With r²SCAN, we obtain for Sr2Ag4In5 (Immm) a shortest Ag–In bond length of 2.79 angstrom and a shortest Sr–Ag bond length of 3.16 angstrom. With r²SCAN, we obtain for Li2Tl2SeS3 (C2) a shortest Li–S bond length of 2.43 angstrom, a shortest Tl–S bond length of 2.55 angstrom and a shortest Li–Se bond length of 2.56 angstrom. With r²SCAN, we obtain for MnFeNiSi (F-43m) a shortest Mn–Fe bond length of 2.44 angstrom and a shortest Ni–Si bond length of 2.44 angstrom. Calculations on La2Mg2Sb2N (I4/mmm) with r²SCAN yield a shortest Mg–N bond length of 2.29 angstrom, a shortest La–N bond length of 2.46 angstrom and a shortest Mg–Sb bond length of 3.12 angstrom. Calculations on C3H6CdO6 (C2/c) with r2SCAN+rVV10 yield a shortest H–O bond length of 0.97 angstrom, a shortest H–C bond length of 1.09 angstrom, a shortest C–O bond length of 1.26 angstrom and a shortest Cd–O bond length of 2.24 angstrom. With r²SCAN, we obtain for LiAg2ScF6 (P2_1/c) a shortest Sc–F bond length of 2.02 angstrom, a shortest Li–F bond length of 2.03 angstrom and a shortest Ag–F bond length of 2.42 angstrom. Calculations on CsSrRuCl6 (P312) with r2SCAN+rVV10 yield a shortest Ru–Cl bond length of 2.38 angstrom, a shortest Sr–Cl bond length of 2.87 angstrom and a shortest Cs–Cl bond length of 3.42 angstrom. With r²SCAN, we obtain for BiMgF6 (P-31c) a shortest Mg–F bond length of 1.99 angstrom and a shortest Bi–F bond length of 2.14 angstrom. Calculations on Ag3(AsO4)2 (P2_1/c) with r²SCAN yield a shortest As–O bond length of 1.66 angstrom and a shortest Ag–O bond length of 2.12 angstrom. With r2SCAN+rVV10, we obtain for RbK4CuO2Se (P4/mmm) a shortest Cu–O bond length of 1.78 angstrom, a shortest K–O bond length of 2.64 angstrom, a shortest Rb–O bond length of 2.73 angstrom and a shortest K–Se bond length of 3.50 angstrom. Calculations on MgAg2Al (P4/mmm) with r²SCAN yield a shortest Ag–Al bond length of 2.80 angstrom and a shortest Mg–Ag bond length of 2.80 angstrom. Calculations on Zr3RhIr2Al3 (P-62m) with r²SCAN yield a shortest Rh–Al bond length of 2.53 angstrom, a shortest Ir–Al bond length of 2.71 angstrom and a shortest Zr–Ir bond length of 2.79 angstrom. With r²SCAN, we obtain for NiPd2Sb6 (P-31m) a shortest Ni–Sb bond length of 2.60 angstrom and a shortest Pd–Sb bond length of 2.68 angstrom. Calculations on UVSe3 (Pnma) with r²SCAN yield a shortest V–Se bond length of 2.57 angstrom and a shortest U–Se bond length of 2.82 angstrom. With r2SCAN+U, we obtain for MgCoMn3O8 (R-3m) a shortest Mn–O bond length of 1.90 angstrom, a shortest Mg–O bond length of 2.06 angstrom and a shortest Co–O bond length of 2.12 angstrom. With r²SCAN, we obtain for BaCa2MgPd (P4/mmm) a shortest Mg–Pd bond length of 2.72 angstrom, a shortest Ca–Pd bond length of 2.81 angstrom and a shortest Ba–Ca bond length of 3.92 angstrom. With r2SCAN+U+rVV10, we obtain for CsCu2CoBr8 (P-1) a shortest Cu–Br bond length of 2.30 angstrom, a shortest Co–Br bond length of 2.54 angstrom and a shortest Cs–Br bond length of 3.60 angstrom. Calculations on Mo2Ni5Pt5 (C2/m) with r²SCAN yield a shortest Mo–Ni bond length of 2.56 angstrom, a shortest Ni–Pt bond length of 2.57 angstrom and a closest Ni–Ni contact distance of 2.59 angstrom. With r²SCAN, we obtain for Y2CuGaGe2 (Pmm2) a shortest Cu–Ge bond length of 2.32 angstrom, a shortest Ga–Ge bond length of 2.42 angstrom, a shortest Y–Ge bond length of 3.05 angstrom and a shortest Y–Cu bond length of 3.08 angstrom. With r²SCAN, we obtain for LaSc2Cu6 (P6/mmm) a closest Cu–Cu contact distance of 2.32 angstrom, a shortest Sc–Cu bond length of 2.93 angstrom and a shortest La–Cu bond length of 2.99 angstrom. With r²SCAN, we obtain for Sr2AgGe2Si (Fmmm) a shortest Ge–Si bond length of 2.42 angstrom, a shortest Ag–Si bond length of 2.48 angstrom, a shortest Sr–Si bond length of 3.34 angstrom and a shortest Sr–Ag bond length of 3.37 angstrom. With r²SCAN, we obtain for CaY2Rh9 (R-3m) a closest Rh–Rh contact distance of 2.60 angstrom, a shortest Y–Rh bond length of 2.99 angstrom and a shortest Ca–Rh bond length of 3.03 angstrom. With r²SCAN, we obtain for Ta2MoRh (Fm-3m) a shortest Ta–Mo bond length of 2.76 angstrom and a shortest Ta–Rh bond length of 2.76 angstrom. With r2SCAN+rVV10, we obtain for BaSr2MgBr8 (P2/m) a shortest Mg–Br bond length of 2.68 angstrom, a shortest Sr–Br bond length of 3.03 angstrom and a shortest Ba–Br bond length of 3.15 angstrom. Calculations on V3Mn8Ga (P3m1) with r²SCAN yield a closest Mn–Mn contact distance of 2.36 angstrom, a shortest V–Mn bond length of 2.67 angstrom, a shortest Mn–Ga bond length of 2.74 angstrom and a shortest V–Ga bond length of 2.78 angstrom. With r²SCAN, we obtain for NbNi14Zn (P4/mmm) a closest Ni–Ni contact distance of 2.45 angstrom, a shortest Nb–Ni bond length of 2.50 angstrom and a shortest Ni–Zn bond length of 2.50 angstrom. With r²SCAN, we obtain for Zr4SnSbN2 (P-6m2) a shortest Zr–N bond length of 2.29 angstrom, a shortest Zr–Sb bond length of 2.96 angstrom and a shortest Zr–Sn bond length of 3.07 angstrom. Calculations on CoFeCrO4 (P4_122) with r2SCAN+U yield a shortest Co–O bond length of 1.97 angstrom, a shortest Cr–O bond length of 2.00 angstrom and a shortest Fe–O bond length of 2.02 angstrom. With r²SCAN, we obtain for CrCo2Ni (P4/mmm) a closest Co–Co contact distance of 2.47 angstrom and a shortest Cr–Ni bond length of 2.47 angstrom. Calculations on LiBaPaTe3 (P2_1/m) with r2SCAN+rVV10 yield a shortest Li–Te bond length of 2.72 angstrom, a shortest Pa–Te bond length of 3.11 angstrom and a shortest Ba–Te bond length of 3.46 angstrom. Calculations on Sr2AlZrS5 (Cmc2_1) with r²SCAN yield a shortest Al–S bond length of 2.19 angstrom, a shortest Zr–S bond length of 2.50 angstrom and a shortest Sr–S bond length of 2.97 angstrom. With r2SCAN+rVV10, we obtain for PrSI (R-3m) a shortest Pr–S bond length of 2.80 angstrom and a shortest Pr–I bond length of 3.36 angstrom.